First-principles data

According to r2SCAN+rVV10 with HSE06 band edges, a trigonal SiO2(10-10)/ZnO(10-10) heterostructure has an E_v(SiO2) - E_v(ZnO) of -1.37 eV and an E_c(SiO2) - E_c(ZnO) of 3.97 eV. At the r2SCAN+rVV10 with HSE06 band edges level, a monoclinic HfZrO4(001) [ferroelectric hafnia (100)]/PtS(101) heterostructure shows an E_v(HfZrO4) - E_v(PtS) of -2.46 eV and an E_c(HfZrO4) - E_c(PtS) of 1.70 eV. According to DFT (r2SCAN), Hf3NiC(130) surface (No. 63) (non-spin-polarized) has an E_vac − E_F of 3.93 eV. At the r2SCAN+rVV10 level, Fm-3m Au(111) on Pbca ZnSb(010) (remark: this method failed a lab check: work of separation) shows a work of separation of 1.50 J m-2. At the r2SCAN+rVV10 with HSE06 band edges level, a bilayer with MgI2 on top of MoSeTe (remark: this method failed a lab check: barrier for holes) shows an E_v(MoSeTe) - E_v(MgI2) of 1.80 eV. According to r2SCAN+rVV10, a MnAs(10-10)/TiSi2(010) [Cmcm] stack has a work of separation of 1.98 J m-2, a shortest nearest-neighbour distance across the interface of 2.42 Å and a work function difference (MnAs minus TiSi2) of 1.19 eV. According to r2SCAN+rVV10 with HSE06 band edges, P-3m1 CaMg2As2(10-11) on C2/c BiVO4(11-1), fit 2 has an E_v(CaMg2As2) - E_v(BiVO4) of 2.85 eV and an E_c(CaMg2As2) - E_c(BiVO4) of 1.55 eV. According to r2SCAN+rVV10 with HSE06 band edges, F-43m LiZnP(110) on Fd-3m MgAl2O4(110) has an E_v(LiZnP) - E_v(MgAl2O4) of 3.88 eV and an E_c(LiZnP) - E_c(MgAl2O4) of -1.54 eV. According to HSE06 + SOC, Si/Si1−xGex (x = 0.625), strained to Si0.25Ge0.75 (001) has an E_c(Si0.375Ge0.625) - E_c(Si) of 0.559 eV, an E_v(Si) - E_v(Si0.375Ge0.625) of -0.318 eV, a computed energy gap of Si of 0.627 eV and a computed energy gap of Si0.375Ge0.625 of 0.869 eV. At the r2SCAN+rVV10 level, a CuScO2(10-10)/CuRhO2(10-11) stack, fit 2 shows a work of separation of 2.56 J m-2, a shortest nearest-neighbour distance across the interface of 1.81 Å and an interface dipole potential of -1.02 eV. At the r2SCAN+rVV10 level, a BaMg2P2(10-11)/SiSe2(010) stack shows a work of separation of 0.291 J m-2, a shortest nearest-neighbour distance across the interface of 2.88 Å and an interface dipole potential of -0.278 eV. According to r2SCAN with HSE06 band edges, a Ca contact to AlGaSb2(110) (remark: this method failed a lab check: a barrier's change between two contacts on one III–V crystal; this method failed a lab check: a barrier's change between two nitrides or other such compounds on Si or Ge) has a φ_Bn of 0.0194 eV and a φ_Bp of 0.828 eV. At the DFT (r2SCAN) level, Ni5O6 (No. 12) shows a net spin moment of 0.00 μB per atom. According to r2SCAN+rVV10, R-3m RbYS2(10-14) on Pnma MoO3(100) has a work of separation of 0.434 J m-2, a shortest nearest-neighbour distance across the interface of 2.49 Å and an interface dipole potential of -1.74 eV. At the r2SCAN+rVV10 with HSE06 band edges level, the TiAl3(112)/monoclinic HfO2(10-1) contact (remark: this method failed a lab check: a barrier's change between two metals on one substrate) shows a φ_Bn of 1.63 eV and a φ_Bp of 4.04 eV. At the r2SCAN+rVV10 with HSE06 band edges level, a RuSi(100)/NaF(100) heterostructure shows an E_v(RuSi) - E_v(NaF) of 5.24 eV and an E_c(RuSi) - E_c(NaF) of -2.90 eV.